## ZnIr₂Sn₂ in P-3m1, on the lattice of MgIr2Sn2
hybrid DFT (HSE06) results
density of states within about 0.2 eV of the Fermi level: 0.317 states/eV per atom